Computed values

Formula, Space group, Case, Theory, Remark, Result
CsCl-type cesium auride, "Pm3̄m, No. 221", -, PBEsol, doubtful, static k value 9.7
Pd3In7, Im-3m, "Ga substituting for Pd, 1 in 12", optPBE-vdW, doubtful: it includes the strain energy of another functional's geometry, substitution energy E_sub 1.73 eV
HfPt₂Cu (100), "Pmmn, No. 59", 9.1 Å film, BEEF-vdW, -, work function Φ 4.98 eV
NiAg₂Zn₅ (100), "I4/mmm, No. 139", 4.0 Å film, HSE06, doubtful: it includes the strain energy of another functional's geometry, specific surface energy 0.97 J m-2
Ba₂SnPbOs₂O₁₂, "C2, No. 5", -, LDA, -, average DOS within approximately ±0.4 eV of the Fermi level 0.540 states/eV per atom; degree of spin polarisation around E_F 3.66 %; largest local spin magnetic moment μ_spin 0.211 μB
NiCu₅, "Amm2, No. 38", -, MACE-MPA-0 (machine-learned potential), -, average volume per atom 11.8 Å^3/atom
Ag4Hg2SiGeSe4Te4, C2, -, HSE06, -, average bond length from Ge to its 4 closest atoms 2.489 angstrom; average bond length from Si to its 4 closest atoms 2.410 angstrom
SrAgZn₂In, "Imm2, No. 44", -, HSE06, -, theoretical E_gap 0.00 eV